DFT results

With DFT-r2SCAN, we obtain for triclinic silicon(IV) oxide(010) in P1̄ (terminated by O over Si) a surface energy of 1.25 J/m². Experiment gives SiO2 (amorphous) a mean surface energy of 0.259 J/m² (296 K, surface in air, HF solution calorimetry).